Within PBEsol with a finer k-mesh on r2SCAN+rVV10 geometries, a shorted capacitor of wurtzite Al0.67Sc0.33N (0001) between Mo(110) electrodes (8 cation planes thick, ordered alloy with zigzag chains of the rarer cation, bcc Mo strained to fit the film, single domain, with Si in place of all the outermost cations at its top interface, at the bottom electrode) (remark: the same calculation in r2SCAN+rVV10 missed its lab check; an interface reacted; includes any change in the interface's bonding) is found to have a Φ_n(P away from electrode) − Φ_n(P toward electrode) of -0.28 eV. Within PBEsol with a finer k-mesh on r2SCAN+rVV10 geometries, a shorted capacitor of wurtzite AlN (0001) between Ru(0001) electrodes (8 cation planes thick, hcp Ru strained to fit the film, abrupt single-domain model, with 2/3 N added for each outermost cation at its top interface, at the top electrode) (remark: the same calculation in r2SCAN+rVV10 missed its lab check; includes any change in the interface's bonding) is found to have a Φ_n(P away from electrode) − Φ_n(P toward electrode) of -1.15 eV. an MFM capacitor at 0 V (ferroelectric: Pca21 Hf0.5Zr0.5O2 (111), both electrodes: Ir (111)) (6 cation planes thick, ordered alloy, fcc Ir strained to fit the film, abrupt single-domain model, polarization counted from cubic fluorite, with 1 O removed for each outermost cation at its top interface, at the top electrode) was studied in TASK on r2SCAN+rVV10 geometries (remark: the same calculation in r2SCAN+rVV10 missed its lab check; includes any change in the interface's bonding), where its Φ_n(P away from electrode) − Φ_n(P toward electrode) equals 0.36 eV. Within PBEsol on r2SCAN+rVV10 geometries, a polar Pca2_1 Hf0.5Zr0.5O2(001) slab between the Ti faces of two TiN(111) electrodes shorted together (8 cation planes thick, ordered alloy, rock-salt TiN strained to fit the film, single domain, polarization counted from cubic fluorite, with Al in place of all the outermost cations and 1/2 O removed for each outermost cation at its top interface, at the bottom electrode) (remark: the same calculation in r2SCAN+rVV10 missed its lab check; an interface reacted; includes any change in the interface's bonding) is found to have a Φ_n(P away from electrode) − Φ_n(P toward electrode) of 0.45 eV. Within LDA on r2SCAN+rVV10 geometries, a shorted capacitor of tetragonal (P4mm) BaTiO3 (001) between Pt(001) electrodes (17 cation planes thick, ending in BaO, fcc Pt strained to fit the film, abrupt single-domain model, with Sr in place of all the outermost cations at its top interface, at the bottom electrode) (remark: the same calculation in r2SCAN+rVV10 missed its lab check; includes any change in the interface's bonding) is found to have a Φ_n(P away from electrode) − Φ_n(P toward electrode) of -0.37 eV. Within RPBE on r2SCAN+rVV10 geometries, (001)-oriented o-Hf0.5Zr0.5O2 (Pca2_1) between two shorted LaNiO3(001) electrodes terminated by NiO2 planes (8 cation planes thick, ordered alloy, cubic perovskite LaNiO3 strained to fit the film, abrupt single-domain model, polarization counted from cubic fluorite) (remark: the same calculation in r2SCAN+rVV10 missed its lab check; the electrode is strained by up to 6.2%; an electrode reconstructed; a band edge is near the Fermi level in r2SCAN+rVV10, so carriers may spill into the film; includes any change in the interface's bonding) is found to have a Φ_n(P away from electrode) − Φ_n(P toward electrode) of 0.05 eV. a short-circuited W(110)/Hf0.5Zr0.5O2(001)/W(110) capacitor with a polar Pca2_1 film (bcc tungsten constrained to the film's in-plane cell, ordered alloy 8 cationic layers thick held at -2% biaxial strain, one domain, sharp interfaces, polarization defined against the cubic fluorite parent) was studied in RPBE on r2SCAN+rVV10 geometries (remark: the same calculation in r2SCAN+rVV10 missed its lab check; includes any change in the interface's bonding), where its Φ_n(P away from electrode) − Φ_n(P toward electrode) equals -0.37 eV. a short-circuited W(110)/HfO2(001)/W(110) capacitor with a polar Pca2_1 film (8 cation planes thick, bcc W strained to fit the film, abrupt single-domain model, polarization counted from cubic fluorite, with 1/2 O added for each outermost cation at its top interface, at the top electrode) was studied in PBEsol on r2SCAN+rVV10 geometries (remark: the same calculation in r2SCAN+rVV10 missed its lab check; includes any change in the interface's bonding), where its Φ_n(P away from electrode) − Φ_n(P toward electrode) equals -0.14 eV.